DFT results

Compound & Space group & System & Method & Result \\
\hline
Al2InBN4 & P2/m, no. 10 & - & PBEsol & formation energy -0.25 eV per atom \\
La4AsPTe2 & Pmm2, no. 25 & biaxially strained by -3% in the (001) plane & PBEsol & density of states N(E) averaged over approximately EF ± 0.2 eV 0.329 states/eV per atom; strain energy per atom 21.92 meV/atom; ⟨σ∥⟩ (tension positive) -4.096 GPa \\
ZnCd3Te4 & P-43m, no. 215 & - & MS-PBEl & calculated smallest valence-to-conduction band gap at the same k-point 0.952 eV \\
GaAgSeSO8 & C2/m, no. 12 & C2/m ordering, 100% unlike pairs & SCAN+rVV10 & electron effective mass m* 0.51 m₀ \\